{"compound": "Cd₂Hg₂S₃Se", "space_group": "Pmm2", "method": "TASK", "mean electron mass [m_e]": 0.12}
{"compound": "Au₄Zn₃", "space_group": "I4/mmm", "method": "PET-OMat-S (machine-learned potential)", "remark": "without LO-TO splitting", "top optical phonon [cm-1]": 155}
{"compound": "AgZnVO₄", "space_group": "I4̄", "system": "+0.8% biaxial strain in the (100) plane", "method": "HSE06", "calculated smallest direct gap [eV]": 4.139, "energy relative to the unstrained cell [meV/atom]": 0.463, "mean in-plane stress, positive in tension [GPa]": 0.604}
{"compound": "antiperovskite Co₃PdN", "method": "PET-OMat-S (machine-learned potential)", "bulk modulus [GPa]": 200}
{"compound": "MgCdGe₂P₄", "space_group": "I4̄", "method": "HLE17", "calculated band gap [eV]": 1.6}
{"compound": "Ti₂Mo₂Se₅Te₃", "space_group": "P3m1", "system": "+3% biaxial strain in the (0001) plane", "method": "r2SCAN+rVV10", "lowest optical phonon at the zone centre (negative if imaginary) [cm⁻¹]": 13.43}
{"compound": "Ga2S3", "space_group": "Fddd", "method": "r²SCAN", "remark": "doubtful", "mean electronic relative permittivity": 8.228, "long-wavelength refractive index (mean over directions)": 2.868, "experimental value": "Ga2S3 (γ, F-43m): electronic permittivity 5.8 (298 K, infrared reflectivity)"}
{"compound": "NiPd₃Si₈", "space_group": "Pm3̄m", "method": "HSEsol", "remark": "doubtful", "density of states within about 0.4 eV of the Fermi level [states/eV per atom]": 0.242}
{"compound": "TaPt2SSe5", "space_group": "P3m1", "system": "-0.8% biaxial strain in the (0001) plane", "method": "r2SCAN+D3(BJ)", "lowest optical phonon at the zone centre (negative if imaginary) [cm⁻¹]": 19.34}
{"compound": "CdHgTe₂", "space_group": "P4̄m2", "system": "at 8 GPa", "method": "HSE06", "remark": "without LO-TO splitting", "top optical phonon [cm-1]": 187}
{"compound": "Ca₄Sc₂Ga₄O₁₃", "space_group": "I4̄2m", "method": "PBEsol", "static permittivity": 7}
{"compound": "NaAuS₂", "space_group": "Pmmm", "method": "MGGAC", "hole mass (harmonic mean over directions) [m_e]": 0.861}
{"compound": "1T-SnSe₂", "method": "r2SCAN+D3(BJ)", "energy of formation [eV/atom]": -0.4, "experimental value": "formation enthalpy -124.7 kJ/mol, or -0.4308 eV/atom (298 K)"}
{"compound": "Mg₃CdO₄", "space_group": "P3m1", "method": "PET-OMAD-S (machine-learned potential)", "lowest optical phonon at the zone centre (negative if imaginary) [cm⁻¹]": 61.65, "mean lattice thermal conductivity at 300 K [W/(m K)]": 22.70, "lattice thermal conductivity across the c axis at 300 K [W/(m K)]": 30.50, "lattice thermal conductivity along the c axis at 300 K [W/(m K)]": 7.095, "mean lattice thermal conductivity at 300 K with a single isotope of each element [W/(m K)]": 24.27}
{"compound": "TiTa₂Mn", "space_group": "P4/mmm", "method": "HSE06", "density of states within about 0.2 eV of the Fermi level [states/eV per atom]": 0.639, "mean Fermi velocity [10⁵ m/s]": 5.001, "shear modulus (Hill average) [GPa]": 105.5, "Young's modulus (Hill average) [GPa]": 268.1, "elastic constant C11 [GPa]": 386.2, "elastic constant C12 [GPa]": 93.64}
{"compound": "CsRbPdF4", "space_group": "Pmmm", "method": "PBEsol", "volume [Å³/atom]": 22}
{"compound": "FeGe₂", "space_group": "I4/mcm", "system": "-1.6% uniaxial strain along [001]", "method": "r2SCAN+rVV10", "net moment [μB/atom]": 0.6}
{"compound": "Ga₃Al₃P₄Bi₂", "space_group": "Pmm2", "method": "AM05", "remark": "doubtful: it includes the strain energy of another functional's geometry", "energy of formation [eV/atom]": -0.2}
{"compound": "MgBeGe₂P₄", "space_group": "I4̄", "system": "-3.6% biaxial strain in the (001) plane", "method": "r2SCANh", "calculated band gap [eV]": 1.8}
{"compound": "CsRb₂TeF", "space_group": "P4/mmm", "method": "PBEsol", "mean electron mass [m_e]": 0.25}
{"compound": "CoMo₃", "space_group": "Immm", "system": "+1% uniaxial strain along [001]", "method": "PBEsol+DMFT", "largest lasting moment of a d shell in the paramagnet [μB]": 0.906, "largest instantaneous moment of a d shell [μB]": 1.762, "mass enhancement of the quasiparticles": 2.049}
{"compound": "cubic LaOF", "space_group": "F4̄3m", "method": "HSE06+BSE", "remark": "doubtful", "binding energy of the lowest direct exciton [eV]": 1.201, "energy of the lowest bright exciton [eV]": 5.535, "refractive index at 589 nm with excitons": 1.968}
{"compound": "Lu2Hf2O5Se2", "space_group": "I4/mmm", "method": "vdW-DF-C09", "calculated band gap [eV]": 2.0}
{"compound": "H4CrO2Br2", "space_group": "C2/m", "method": "HLE16", "remark": "doubtful", "mean electron mass [m_e]": 1.86}